* a-InGaZnO (In:Ga:Zn = 1:2:1), O atom (bonded to 3 In at 2.07 to 2.12 Å), defect-free, quenched sample 1: r2SCAN (remark: such values missed their lab check; a learned potential made the glass) ¹⁷O quadrupole coupling C_Q (eQV_zz/h) 4.99 MHz, ηQ 0.81
* adsorbate-free anatase TiO2(101), ordered monolayer of the phosphonic acid C4H11O3P (R-PO(OH)2 → RPO3H* + H*, R = butyl, H* on a surface anion), 2.58 molecules per nm², 1 per cell: BEEF-vdW on rev-vdW-DF2 geometries (remark: not checked against measurements) energy change per molecule on reaction of the gas with the uncoated surface (negative if energy is released) -1.82 eV
* the aqueous equilibrium [CrCl2(H2O)4]⁺ ⇌ [CrCl2(OH)(H2O)3] + H⁺: ωB97M-V/SMD//B3LYP-D4 with no outer waters and a literature proton hydration energy (remark: this method missed its lab check; the method's mean absolute error on like measurements is 4.1 log units) −log Ka at 25 °C 1.1, ΔrG° at 25 °C 6.3 kJ mol⁻¹
* a-InGaZnO (In:Ga:Zn = 1:4:1), O atom (bonded to 1 In and 2 Ga; 3.50 Å from the defect) at interstitial H (charge +1; as a hydroxyl; nearest metals Ga at 2.5 Å, Ga at 2.5 Å, Ga at 2.7 Å, Ga at 2.7 Å and Ga at 2.8 Å): r2SCAN (remark: such values missed their lab check; a learned potential made the glass) ¹⁷O quadrupole coupling C_Q (eQV_zz/h) 4.85 MHz, ηQ 0.56
* O adsorbed on free-standing single-layer GaTe: HSE06 (remark: depends on the cell's size; the defect holds the carrier little better than the perfect sheet does; the same atoms are lower as another defect; such values missed their lab check) E(+1/0) - E_VBM -0.28 eV, E_CBM - E(+1/0) 2.45 eV, ε(+1/0) vs. vacuum -6.01 eV
* reaction Ir(CH2CHCCH2)(Cp)* → Ir(Cp)* + CH2CHCCH2* on Ir(211): harmonic transition-state theory on optB88-vdW//rev-vdW-DF2 (remark: the same calculation in rev-vdW-DF2 missed its lab check on barriers) log10 of the forward rate constant in s⁻¹ at 200 °C 10.6, log10 of the forward rate constant in s⁻¹ at 300 °C 11.2, log10 of the forward rate constant in s⁻¹ at 400 °C 11.6, log10 kb (s⁻¹ per site, unit coverages) at 300 °C 7.5
* gaseous Mo(EtCp)(CO)(NO), name: carbonyl(ethylcyclopentadienyl)(nitrosyl)molybdenum: PBE0-D3(BJ)//ωB97X-D3(BJ) (remark: not checked against measurements; the double hybrid and the other functionals disagree) VIE 7.05 eV, adiabatic ionisation energy 6.72 eV
* gaseous SbH2(NMe2), name: (dimethylamido)dihydridoantimony: r2SCAN-D4//ωB97X-D3(BJ) (remark: not checked against measurements) VIE 8.09 eV, adiabatic ionisation energy 7.34 eV
* oxygen–nitrogen-vacancy complex, with oxygen on the boron sublattice, in a free-standing hexagonal BN monolayer: HSE06 (remark: an unsure charge correction; such values missed their lab check) E(-1/-2) - E_VBM 6.63 eV, ε(-1/-2) vs. vacuum 0.06 eV
* near-interface Si dangling bond with three C back-bonds at nitrided SiO2 on polar-face 4H-SiC, 0.7 Å into the 4H-SiC from interface 1, the Si face, (0001), of 4H-SiC against nitrided SiO2, total charge 0, reaction: Si-H → bare Si + H on a nearby anion: r2SCAN + transition-state theory with a kT/h prefactor (remark: one path at one site in one model; the same calculation in HSE06 missed its lab check) base-10 logarithm of the zero-point-corrected forward rate in s⁻¹ at 125 °C -35.5, base-10 logarithm of the zero-point-corrected forward rate in s⁻¹ at 400 °C -15.5, log10(k_reverse [s⁻¹]) at 125 °C, incl. ZPE 10.6, log10(k_reverse [s⁻¹]) at 400 °C, incl. ZPE 11.8
* single Rh atom on freestanding pristine monolayer GaS, where it lands: r2SCAN+rVV10 (remark: this method missed its lab check) distance of the atom from the monolayer mid-plane 3.14 Å
* hydrogen–carbon neutral-atom pair in isolation, lowest electronic state found, head-on collision, by centre-of-mass energy: scalar-relativistic Hartree-Fock (remark: not checked against measurements) classical turning point at 1 eV 0.757 Å, classical turning point at 3 eV 0.706 Å, classical turning point at 10 eV 0.598 Å, classical turning point at 30 eV 0.458 Å, classical turning point at 100 eV 0.2858 Å, classical turning point at 300 eV 0.1498 Å
* an isolated pair of neutral B and Ge atoms, lowest electronic state found, the interaction energy over the bare nuclei's repulsion: scalar-relativistic r2SCAN (remark: not checked against measurements) V(r)/[Z₁Z₂e²/(4πε₀r)] at a separation of 0.8 Å 0.0244, V(r)/[Z₁Z₂e²/(4πε₀r)] at a separation of 0.9 Å 0.0175, V(r)/[Z₁Z₂e²/(4πε₀r)] at a separation of 1 Å 0.0125, V(r)/[Z₁Z₂e²/(4πε₀r)] at a separation of 1.1 Å 0.00868, V(r)/[Z₁Z₂e²/(4πε₀r)] at a separation of 1.2 Å 0.00562, V(r)/[Z₁Z₂e²/(4πε₀r)] at a separation of 1.3 Å 0.00318
* gas-phase dissociation IrCp(NCMe)⁻ → IrCp⁻ + MeCN, NCMe: acetonitrile: ωB97M-V//ωB97X-D3(BJ) (remark: not checked against measurements) reaction energy for dissociation at 0 K 1.29 eV
* Cu-Al compound CuAl (C2/m), Cu_Al center, the 4i Al site whose nearest neighbor is Cu at 2.50 Å, cell with β = 125°: r2SCAN + defect scattering theory (remark: not checked against measurements) direction-averaged residual resistivity per atomic percent in the dilute limit 3.27 μΩ cm per at.%, residual resistivity increase per at.% of defects along [100], dilute limit 3.93 μΩ cm per at.%, dρ_0,b/dc (c → 0) 2.70 μΩ cm per at.%, c-axis residual resistivity per atomic percent in the dilute limit 3.00 μΩ cm per at.%
* CH2C(CH)NCH adsorbed on Si-terminated CoSi2(111): rev-vdW-DF2 net Bader charge of the adsorbate -1.90 e, adsorption-induced work function change at a coverage of one adsorbate per 1.12 nm² -0.29 eV, wavenumber of the stiffest harmonic adsorbate mode 3045 cm-1
* helium–sodium neutral-atom pair in isolation, lowest electronic state found, relative to the separate atoms: scalar-relativistic MP2 (remark: not checked against measurements) interaction energy at a separation of 0.6 Å 56.42 eV, interaction energy at a separation of 0.7 Å 37.88 eV, interaction energy at a separation of 0.8 Å 24.79 eV, interaction energy at a separation of 0.9 Å 16.03 eV, interaction energy at a separation of 1 Å 10.34 eV, interaction energy at a separation of 1.1 Å 6.681 eV
* chromium–zinc neutral-atom pair in isolation, lowest electronic state found, head-on collision, by centre-of-mass energy: scalar-relativistic PBE0 (remark: not checked against measurements) classical turning point at 1000 eV 0.525 Å, classical turning point at 3000 eV 0.3697 Å
* SiCl3CH3 adsorbed on Co/Si-terminated CoSi(100): rev-vdW-DF2 (remark: this method missed its lab check on binding energies; an adsorbed state has a lower form, perhaps behind a barrier) adsorption free energy in the harmonic approximation at 200 °C and 10 Pa 0.56 eV, adsorption free energy in the harmonic approximation at 300 °C and 10 Pa 0.81 eV, adsorption free energy in the harmonic approximation at 400 °C and 10 Pa 1.05 eV
* layered hexagonal phase of Al0.75Sc0.25N with an indium cation fraction of 8.33%, constrained to stay flat, stress-free, one quasi-random Al32Sc12In4N48 cell: r2SCAN+rVV10 ECN(N) 4.5, average bond length of N 2.013 Å
* Pca2₁ HfO2 with Zr on 75% of cation sites, the dopants filling neighbouring cation planes one after another along a, stress-free, Zr24Hf8O64 cell, uniform polarization reversal with the polar and spacer layers swapping roles: r2SCAN+rVV10 (remark: this method missed its lab check; another path to the same state is lower; real films switch at far lower fields) Ec,int from the path's maximum slope, forward direction 17.3 MV/cm, Ec (intrinsic, max. path slope, backward) 17.1 MV/cm
* nickel–mercury neutral-atom pair in isolation, lowest electronic state found: scalar-relativistic r2SCAN HOMO energy at 0.8 Å -4.75 eV, HOMO energy at 0.9 Å -4.45 eV, HOMO energy at 1 Å -4.67 eV, HOMO energy at 1.1 Å -4.53 eV, HOMO energy at 1.2 Å -4.19 eV, HOMO energy at 1.3 Å -4.22 eV
* solution reaction NH3 + Si(OH)3(OAl(OH)2(H2O)) → Si(OH)4 + Al(OH)2(NH2)(H2O) (solvent: water), undissociated molecules at 1 mol/L in pure water, no explicit solvent: DLPNO-CCSD(T)/CBS//B3LYP-D4 plus ωB97M-V/SMD solvation (remark: checked against only a few measurements) ΔG of reaction (25 °C) -8.2 kJ mol⁻¹
* otherwise H-covered Si(001)-2×1 with rebonded SB steps, reaction Si2H6(g) → Si2H5* + H* (dissociative adsorption; Si2H5 goes to the Ge atom and H to the Si atom) at two neighbouring rebonded atoms at a step's foot (bare Si and bare Ge), 4.73 nm² cell: transition-state theory on r2SCAN+rVV10 (remark: this method missed its lab check on barriers) log10 of the rate constant in s⁻¹ from the adsorbed state at 800 °C 11.9, log10 of the rate constant in s⁻¹ from the adsorbed state at 1000 °C 12.0
* amorphous SiO2 with 4.1 OH/nm², band of the torsion of OH bonded to Si (mixed with the bend of OH bonded to Hf and Si; one mode per cell) at the reacting site before the step O-H* + (O)2HfCl2* → (O)3HfCl* + HCl (earlier: HfCl4 binds at O-H and loses Cl as HCl, then the grafted group loses Cl as HCl to another O-H), 1.5 nm² cell: r2SCAN+rVV10 (remark: not checked against measurements; one small patch, and a learned potential made the glass) IIR per cell (E ⊥ surface) 0.1 km/mol
* a-InGaZnO4 (cooling rate 3 K/ps), O atom (bonded to 1 In and 2 Ga; 2.91 Å from the defect) at interstitial H (charge -1; as H on metal; nearest metals Zn at 1.6 Å, Zn at 1.8 Å, Ga at 2.8 Å, Ga at 3.0 Å and In at 3.1 Å): r2SCAN (remark: such values missed their lab check; a learned potential made the glass; usually not the lowest form at this charge) ¹⁷O quadrupole coupling C_Q (eQV_zz/h) 3.96 MHz, ηQ 0.26
* reaction Ru(CH2CHCH2)2(cod)(g) + 3/2 CH3OH(g) → Ru(s) + 14/3 CH3CHCH2(g) + 3/2 CO(g), cod: 1,5-cyclooctadiene: r2SCAN+rVV10//rev-vdW-DF2 (remark: this method missed its lab check, putting depositions too far uphill) reaction energy (electronic) 1.23 eV, reaction free energy at 200 °C with each gas at 1 bar -2.71 eV, reaction free energy at 300 °C with each gas at 1 bar -3.45 eV, reaction free energy at 400 °C with each gas at 1 bar -4.20 eV
* amorphous In-Ga oxide (In:Ga = 1:2), Ga atom (bonded to 5 O; 3.58 Å from the defect) at interstitial H (charge +1; as a hydroxyl; nearest metals Ga at 2.4 Å, Ga at 2.5 Å, In at 2.6 Å, In at 2.9 Å and In at 3.1 Å): r2SCAN (remark: such values missed their lab check; a learned potential made the glass) C_Q (e²qQ/h) of ⁷¹Ga 24.6 MHz, ηQ 0.09
* bare W(110) surface, reaction Hhfac → hfac* + H* (by O-H scission; Hhfac = hexafluoroacetylacetone (enol)), 1.13 nm² cell, gas at 10 Pa: transition-state theory on r2SCAN+rVV10 (remark: this method missed its lab check on sticking probabilities) activation energy for reaction out of the adsorbed state from the Arrhenius equation at 250 °C 0.77 eV, log10(A / s⁻¹) for the reaction from the adsorbed state at 250 °C 13.7, common logarithm of the forward reaction rate coefficient (per second, from the adsorbed state) at 250 °C 6.3, base-10 logarithm of the reverse rate coefficient in s⁻¹ at 250 °C -8.7, lg of the reactive collision probability at the surface at 250 °C 0.0
* Zr-In compound Zr3In (Pm-3m), r2SCAN structure: LAK average Fermi velocity 4.16 ×10⁵ m/s
* aqueous cleavage of the Si-Ge bond of Si(OSiH3)3-GeH3 (a cluster model of SiGe under its native oxide) by water, 3 further explicit waters, in pure water, an alternative to the lowest path found, direct path with no adduct: r2SCAN-D4/SMD//B3LYP-D4 (remark: this method missed its lab check; ωB97M-V's barriers for Ge and SiGe are far above those from measured etch rates) maximum Gibbs energy rise from the reactants or any minimum to a later transition state at 25 °C 91.6 kJ mol⁻¹
* gaseous bis(1-dimethylamino-2-methyl-2-propoxo)tin (Sn(dmamp)2), N atom (bonded to 3 C and Sn; one of 2 alike), isolated molecule: PBEsol ΔSCF on r2SCAN+rVV10 geometries nitrogen 1s ionisation energy referred to the vacuum level and calibrated against one measured line 404.97 eV, N 1s BE shift from N with 3 bonded H neighbors in NH3 vapor -0.55 eV